DFT results

clean Ru(0001), reaction C6H17N2Si* + H2 → SiMe2(NMe2)2 + H* at a full inhibitor layer of bis(dimethylamino)dimethylsilane (bound by SiMe2(NMe2)2 → SiC6H17N2* + ½ H2; 1.9 per nm²), 1.57 nm² surface unit cell; r2SCAN+rVV10 (remark: this method missed its lab check on layers' densities and losses; the reference surface relaxed to a lower form); activation barrier from the adsorbed state: 0.29 eV; E$_{TS}$ relative to the separated reactants: 0.23 eV; maximum barrier from a local minimum on the reaction path: 0.72 eV; energy change of reaction from isolated reactants to adsorbed products: -0.69 eV; E(separated products) − E(separated reactants): 0.63 eV; E$_{des}$ of the gaseous product: 1.32 eV
elementary step MoHO$_{2}$F* + * → MoO$_{2}$F* + H* on Mo(110); rev-vdW-DF2 (remark: this method puts whole depositions too far uphill); reaction energy E$_{rxn}$, non-interacting separate adsorbates: -0.21 eV
bare W(110), O atom (bonded to H and C, and to W of the surface) of intact adsorbed BuOH, coverage 0.88 per nm²; PBEsol ΔSCF on r2SCAN+rVV10 geometries (remark: its lab check passed, but had no case like this); O 1s core-electron binding energy (CEBE) from E$_{F}$ on a scale anchored to one measured line: 533.54 eV
amorphous In-Ga-Zn oxide (In:Ga:Zn = 1:4:1), Ga atom (bonded to 5 O; 3.74 Å from the defect) at an O vacancy (charge 0; the missing O was bonded to 1 In and 2 Ga; nearest metals Ga at 1.3 Å, Ga at 1.6 Å, In at 2.2 Å, In at 3.4 Å and Ga at 3.4 Å); r2SCAN (remark: not checked against measurements; a learned potential made the glass; with the core hole its sign may differ); initial-state Ga 1s core-level binding energy shift relative to the Ga average in the defect-free film: -0.04 eV; initial-state Ga 1s core-level binding energy shift relative to the same atom in the defect-free structure: -0.23 eV
perovskite SrTiO3 with 1 La for Sr and 1 Na for Sr in 4 formula units, lowest arrangement found, stress-free, space group P1, pseudocubic axes a ≤ b ≤ c; r2SCAN+rVV10 (remark: not checked against measurements; functionals disagree on how polar it is; the soft mode is very sensitive to the pseudopotentials; the cell is polar, so this may be a frozen ferroelectric's response; its symmetry isn't settled; omits the quantum motion that keeps real SrTiO3 non-polar; includes local shifts around the defects); ionic polarisation (point-charge model, formal valences): 5.7 μC cm⁻²
dipolar dissociation (DD) channel e⁻ + RuO$_{3}$F → F⁻ + [RuO$_{3}$]⁺ + e⁻ (gas phase); PBE0-D3(BJ)//ωB97X-D3(BJ) (remark: not checked against measurements; the double hybrid and the other functionals disagree); E$_{th}$ (thermochemical, 0 K): 10.73 eV
InGaZnO$_{4}$ in non-crystalline form, reaction In-O + H2O → In-OH + H-O of one molecule with one In-O bond, at one 2.13 Å bond picked for a low transition state, with the attacked In bonded to 5 O, and the leaving O to 1 Ga and 2 In at angles of 94° and 120° to the bond, in the product; r2SCAN+rVV10 (remark: a learned potential made the glass; other bonds change too; the attacked bond doesn't fully break); Bader charge on In at the site of attack: 1.93 e; leaving O Bader charge: -1.29 e; AIM charge on the oxygen atom from the reactant molecule: -1.34 e; Bader charge on the transferred H atom: 0.62 e
SiH$_{2}$OC(CH$_{3}$)(CHC(CH$_{3}$)(O))* → SiH$_{2}$* + acac* on Co(0001), acac: acetylacetonate; harmonic transition-state theory on RPBE//rev-vdW-DF2 (remark: the saddle has no imaginary mode on a rigid slab; the barrier may be far too high, as the path may not begin at the reactant's lowest pose); log10 of the forward rate coefficient in s⁻¹ at 200 °C: 3.8; log10 of the forward rate coefficient in s⁻¹ at 300 °C: 5.4; log10 of the forward rate coefficient in s⁻¹ at 400 °C: 6.5; log10 of the reverse reaction rate per site in s⁻¹ at unit coverages and 300 °C: 7.3